Crystal	Symmetry	System	Method	Remark	Result
Ti2GaAl	#47	(110) facet, film thickness 4.6 Å	LDA	-	work function φ 4.55 eV
Bi2Sb2Se3Te3	#8	neutral vacant Sb site (site 2 of 2), 30-atom simulation cell	PBE+D3	doubtful	total magnetic moment per cell 0.000 Bohr magnetons; maximum local spin moment 0.000 Bohr magnetons
Cd3SSe2	#8	neutral vacant Cd site (site 4 of 6), 36-atom simulation cell	optB88-vdW	doubtful: the moment doesn't fit the electron count, so bands are partly filled on this k-mesh	total magnetic moment per cell 0.975 Bohr magnetons; maximum local spin moment 0.131 Bohr magnetons
Ru4Cu3Al3	C2/m	-	PBEsol	-	average DOS within approximately ±0.2 eV of the Fermi level 0.781 states/eV per atom
Mn2ZnAl	#123	(110) facet, film thickness 5.8 Å	PBEsol	-	work function φ 4.37 eV
CdMnSSe	#160	(11-20) facet, film thickness 3.8 Å	LDA	not the ground state	ionisation energy 4.86 eV
Ga6Te4SeS	-	two-dimensional crystal	revPBE	doubtful: it includes the strain energy of another functional's geometry	mixing enthalpy ΔH_mix with respect to Ga3Te2Se and Ga3Te2S in the same 2D structure 0.331 meV atom⁻¹
Co6NiPdSi8	R3	-	PET-OMat-S (machine-learned potential)	-	ΔH_f -0.54 eV/atom